Computed values

[r2SCAN] CoFe2Pd8 (C2/m): average distance from the Co site to its 12 nearest neighbors = 2.743 Å
[r2SCAN] Co3Ni4 (C2/m): average distance from the Co site to its 12 nearest neighbors = 2.468 Å
[PBEsol] CoFe8Pt3 (P2/m): average distance from the Co site to its 12 nearest neighbors = 2.575 Å
[PBEsol] CoNi8Pt2 (C2/m): average distance from the Co site to its 12 nearest neighbors = 2.469 Å
[PBEsol] Co4Ge (C2/c): average distance from the Co site to its 12 nearest neighbors = 2.518 Å
[PBEsol] CoFe2Ni2Pt2 (C2/m): average distance from the Co site to its 12 nearest neighbors = 2.562 Å